Simulation summary

[r2SCAN+rVV10 with HSE06 band edges] CdMg3Te4 (space group P-43m), substitutional chromium impurity at the magnesium site (Cr_Mg), an ordered alloy, in the growth that favours it most, with chemical potentials relative to the elements of 0 eV for Cr and -1.25 eV for Mg (remark: not checked against measurements): formation energy in the +2 charge state with the Fermi level at the valence band maximum = 0.20 eV, formation energy in the +1 charge state with the Fermi level at the valence band maximum = 0.23 eV, formation energy in the 0 charge state with the Fermi level at the valence band maximum = 0.96 eV, formation energy in the -1 charge state with the Fermi level at the valence band maximum = 2.84 eV, formation energy with the Fermi level at midgap = 0.96 eV
[r2SCAN with HSE06 band edges] Al7BN8 (space group Cm), substitutional chromium impurity at the boron site (Cr_B), an ordered alloy, in the growth that favours it most, with chemical potentials relative to the elements of -0.72 eV for Cr and -1.72 eV for B (remark: the host itself is unstable; the chemical potentials are unsure; an unsure finite-size correction; not checked against measurements): formation energy in the +3 charge state with the Fermi level at the valence band maximum = -3.74 eV
[r2SCAN with HSE06 band edges] MgZn7Se8 (space group F-43m), Sn on Se's site, an ordered alloy, on the 16e site with 4 Zn neighbours at a mean 2.47 Å, in the growth that favours it most, with chemical potentials relative to the elements of 0 eV for Sn and -1.7 eV for Se (remark: not checked against measurements): formation energy in the +2 charge state with the Fermi level at the valence band maximum = 0.75 eV, formation energy in the +1 charge state with the Fermi level at the valence band maximum = 1.18 eV, formation energy in the 0 charge state with the Fermi level at the valence band maximum = 2.37 eV, formation energy in the -2 charge state with the Fermi level at the valence band maximum = 6.43 eV, formation energy with the Fermi level at midgap = 2.37 eV
[r2SCAN with HSE06 band edges] HfZrO4 (HZO) (space group Cmmm), substitutional manganese impurity at the zirconium site (Mn_Zr), in the growth that favours it most, with chemical potentials relative to the elements of -4 eV for Mn and -9.04 eV for Zr (remark: the host itself is unstable; the chemical potentials are unsure; not checked against measurements): formation energy in the +2 charge state with the Fermi level at the valence band maximum = 0.50 eV, formation energy in the +1 charge state with the Fermi level at the valence band maximum = 0.89 eV, formation energy in the 0 charge state with the Fermi level at the valence band maximum = 0.84 eV, formation energy in the -1 charge state with the Fermi level at the valence band maximum = 3.19 eV, formation energy in the -2 charge state with the Fermi level at the valence band maximum = 6.15 eV, formation energy with the Fermi level at midgap = 0.54 eV
[r2SCAN with HSE06 band edges] Al3GaP4 (space group P-43m), substitutional gold impurity at the aluminum site (Au_Al), an ordered alloy, in the growth that favours it most, with chemical potentials relative to the elements of 0 eV for Au and -1.18 eV for Al (remark: not converged with the cell's size; not checked against measurements): formation energy in the +2 charge state with the Fermi level at the valence band maximum = 1.93 eV
[r2SCAN with HSE06 band edges] zinc-blende ZnS (space group F-43m), interstitial Si, in the growth that favours it most, with chemical potentials relative to the elements of 0 eV for Si (remark: a lower state may be missing; not checked against measurements): formation energy in the +1 charge state with the Fermi level at the valence band maximum = 2.96 eV, formation energy in the 0 charge state with the Fermi level at the valence band maximum = 4.76 eV, formation energy in the -1 charge state with the Fermi level at the valence band maximum = 7.63 eV
[r2SCAN with HSE06 band edges] InAl3P4 (space group P-43m), Au on In's site, an ordered alloy, in the growth that favours it most, with chemical potentials relative to the elements of -0.06 eV for Au and -0.5 eV for In (remark: not checked against measurements): formation energy in the +1 charge state with the Fermi level at the valence band maximum = 1.61 eV, formation energy in the 0 charge state with the Fermi level at the valence band maximum = 1.97 eV, formation energy in the -1 charge state with the Fermi level at the valence band maximum = 3.00 eV, formation energy in the -2 charge state with the Fermi level at the valence band maximum = 4.47 eV, formation energy with the Fermi level at midgap = 1.80 eV
[HSE06 hybrid DFT] MgSe4Zn3 (space group P-43m), substitutional antimony impurity at the selenium site (Sb_Se), an ordered alloy, with the pure elements as reservoirs (remark: not checked against measurements): formation energy in the -1 charge state with the Fermi level at the valence band maximum = 4.38 eV